Calculated properties

DFT-PBE gives Li2 Nb1 S6 Ta1 (R3) a ΔE_f of -1.0 eV per atom.

r2SCAN+rVV10 gives Ru2PtNi (P-6m2) a ΔE_f of 0.2 eV per atom.

MACE-MPA-0 (machine-learned potential) gives Cu9 Pt2 Ti1 (P4/mmm) a ΔE_f of -0.1 eV per atom.

rev-vdW-DF2 predicts that LiBiO2 (P4mm) has a ΔE_f of -1.6 eV per atom.